Calculated properties

At the r2SCAN level, Ni5Pt3Si4 in I-42m shows a theoretical band-gap energy of 0.00 eV.
According to r2SCAN, the (10-10) surface of La3Ir2PtSn3 in P-62m (6.5 Å film) has a theoretical band-gap energy of 0.00 eV.